{"compound": "a-SiO2 (4.1 OH/nm²)", "system": "reaction O-H* + RuO4 → O-RuO3(OH)* at a full inhibitor layer of 1,2,4-triazole (bound by triazole + OH* → C2H2N3* + H2O; 3.4 per nm²), less one molecule per cell,, slab cell with a surface area of 1.45 nm²", "method": "r2SCAN+rVV10", "remark": "not checked against measurements; one patch of a glass that a learned potential made; the slab has a lower form", "TS energy relative to separated reactants [eV]": 0.86, "energy barrier with respect to the adsorbed state [eV]": 1.41, "transition-state energy difference between the inhibited and uninhibited surfaces (inhibited − uninhibited, each at its best site) [eV]": 0.23, "ΔE_rxn (separated reactants → adsorbed products) [eV]": 0.73}
{"compound": "bare tungsten(110)", "system": "reaction [C5H14NSi]* + Zr(NMe2)4 → NMe2* + [C5H14NSi]Zr(NMe2)3* (Zr(NMe2)4 = tetrakis(dimethylamido)zirconium) at a full inhibitor layer of (dimethylamino)trimethylsilane (bound by SiMe3(NMe2) → SiC5H14N* + ½ H2; 2.0 per nm²), slab cell with a surface area of 1.48 nm²", "method": "r2SCAN+rVV10", "remark": "not checked against measurements", "TS energy relative to separated reactants [eV]": 1.40, "energy barrier with respect to the adsorbed state [eV]": 2.10, "ΔE_rxn (separated reactants → adsorbed products) [eV]": 0.15}
{"compound": "β-Si3N4(0001) surface terminated with 6.0 OH nm⁻² and 6.0 NH nm⁻²", "system": "reaction O-H* + Ru(EtCp)2 → O-Ru(EtCp)* + EtCpH (Ru(EtCp)2 = bis(ethylcyclopentadienyl)ruthenium) at a full inhibitor layer of (dimethylamino)trimethylsilane (bound by SiMe3(NMe2) + H* → SiC3H9* + C2H7N; 2.0 per nm²), slab cell with a surface area of 1.50 nm²", "method": "ωB97M-V//r2SCAN+rVV10", "remark": "not checked against measurements; an unconfirmed saddle; the slab has a lower form", "TS energy relative to separated reactants [eV]": 2.87, "energy barrier with respect to the adsorbed state [eV]": 3.60, "transition-state energy difference between the inhibited and uninhibited surfaces (inhibited − uninhibited, each at its best site) [eV]": 1.78}
{"compound": "bare ruthenium(0001)", "system": "reaction Ru(acac)2(CO)2 → Ru(acac)(CO)2* + acac* (Ru(acac)2(CO)2 = bis(acetylacetonato)dicarbonylruthenium), slab cell with a surface area of 1.57 nm²", "method": "rev-vdW-DF2//r2SCAN+rVV10", "remark": "r2SCAN+rVV10 missed its lab check on barriers; a higher saddle may lie on the way; crowded by its periodic images", "TS energy relative to separated reactants [eV]": -2.72}
{"compound": "a-Al2O3 (7.2 OH/nm²)", "system": "reaction [C6H5S]* + MoO2Cl2 → Cl* + [C6H5S]MoO2Cl at a full inhibitor layer of benzenethiol (bound by PhSH + OH* → C6H5S* + H2O; 2.7 per nm²), slab cell with a surface area of 1.11 nm²", "method": "HSE06-D3(BJ)//r2SCAN+rVV10", "remark": "not checked against measurements; from a constrained structure, not a true saddle; one patch of a glass that a learned potential made; the slab has a lower form", "TS energy relative to separated reactants [eV]": -1.16, "energy barrier with respect to the adsorbed state [eV]": 0.27}